{"compound": "monoclinic Au1 V1", "space_group": "P21/m", "method": "DFT (r2SCAN)", "lattice constant a [Å]": 2.751, "lattice constant b [Å]": 2.767, "lattice constant c [Å]": 8.158, "density [g/cm³]": 13.28, "mean distance to the nearest neighbour [Å]": 2.612, "β of the conventional cell [°]": 93.15}
{"compound": "trigonal In1 Sb1", "space_group": "P3m1", "system": "palladium atom occupying an indium lattice site (Pd_{In}), substitution level 1/18", "method": "DFT (r2SCAN)", "lattice constant a [Å]": 4.582, "lattice constant c [Å]": 7.620, "mean distance from the doped site to its 4 nearest neighbours [Å]": 2.608, "change in volume per atom [%]": -1.670}
{"compound": "monoclinic Al1 Cu1 S1 Te1", "space_group": "Cc", "method": "DFT (r2SCAN)", "lattice constant a [Å]": 8.004, "lattice constant b [Å]": 8.002, "lattice constant c [Å]": 6.828}
{"compound": "Rb2AcYSe4", "space_group": "P2/m", "system": "I substituting for Se (next to 2 Ac, 3 Rb and 1 Y), 1 in 16", "method": "DFT (r2SCAN)", "lattice constant a [Å]": 7.679, "lattice constant b [Å]": 4.410, "lattice constant c [Å]": 8.416, "mean distance from the doped site to its 6 nearest neighbours [Å]": 3.427, "change in volume per atom [%]": 0.794}
{"compound": "Nb6 Ni7", "system": "thin film exposing the (10-11) face, thickness ≈ 8 Å", "method": "DFT-PBEsol", "lattice constant a [Å]": 4.819, "lattice constant b [Å]": 17.60, "mean distance to the nearest neighbour [Å]": 2.491, "height between the outermost atoms [Å]": 7.491}
{"compound": "orthorhombic Cu1 Ru4 Ta3", "space_group": "Pmmm", "method": "DFT (r2SCAN)", "lattice constant a [Å]": 3.230, "lattice constant b [Å]": 4.309, "lattice constant c [Å]": 8.631}
{"compound": "tetragonal Cr3 Ti2 W1", "space_group": "P4/mmm", "method": "DFT (r2SCAN)", "lattice constant a [Å]": 3.041, "lattice constant c [Å]": 9.260, "density [g/cm³]": 8.448, "mean distance to the nearest neighbour [Å]": 2.635, "mean distance from W to its 8 nearest neighbours [Å]": 2.602}
{"compound": "HfAgZn14", "space_group": "Amm2", "method": "DFT (r2SCAN)", "lattice constant a [Å]": 8.441, "lattice constant b [Å]": 6.287, "lattice constant c [Å]": 9.144}
{"compound": "KAg2VO4", "space_group": "I-42m", "method": "hybrid DFT (HSE06)", "lattice constant a [Å]": 5.824, "lattice constant c [Å]": 7.474, "density [g/cm³]": 4.844, "mean distance to the nearest neighbour [Å]": 2.016, "mean distance from Ag to its 4 nearest neighbours [Å]": 2.335}
{"compound": "LaY2Ga6", "space_group": "P-31m", "method": "DFT (r2SCAN)", "lattice constant a [Å]": 7.302, "lattice constant c [Å]": 4.268}
{"compound": "tetragonal Bi2 Co1 La4", "space_group": "I4/mmm", "method": "DFT (r2SCAN)", "lattice constant a [Å]": 5.013, "lattice constant c [Å]": 17.95, "density [g/cm³]": 7.600, "mean distance to the nearest neighbour [Å]": 2.906, "shortest distance between two atoms [Å]": 2.507}
{"compound": "rhombohedral Ag1 Sr4", "space_group": "R-3m", "method": "DFT-PBEsol", "lattice constant a [Å]": 8.721, "lattice constant c [Å]": 10.67}